{"formula": "CsLiMgS2", "sg": "I-4m2", "case": "(100) surface, 4.2 Å film", "xc": "GGA-PBEsol", "ionization energy [eV]": 4.6}
{"formula": "Sn2BaRb2Se4 (010) surface", "sg": "C2/m, monoclinic", "case": "8.5 Å film", "xc": "r²SCAN", "ionization energy [eV]": 3.9}
{"formula": "ordered PbS0.5Se0.5 (001) surface", "sg": "I41/amd, tetragonal", "case": "9.0 Å film", "xc": "GGA-PBEsol", "ionization energy [eV]": 4.4}
{"formula": "BeZn3S2Se2", "sg": "R3m", "case": "(11-20) surface, 3.8 Å film", "xc": "HSE", "ionization energy [eV]": 6.8}
{"formula": "ordered Sn0.5Ge0.5Te", "case": "atomically thin sheet", "xc": "GGA-PBEsol", "remark": "doubtful", "ionization energy [eV]": 4.0}
{"formula": "VRbO3 (010) surface", "sg": "Pbcm, orthorhombic", "case": "17.0 Å film", "xc": "r²SCAN", "ionization energy [eV]": 6.5}
{"formula": "AgGaOS", "sg": "P21/c", "case": "(001) surface, 8.7 Å film", "xc": "DFT-LDA", "ionization energy [eV]": 6.4}
{"formula": "MgCdS2", "sg": "Cm", "case": "(010) surface, 10.2 Å film", "xc": "TASK", "ionization energy [eV]": 6.5}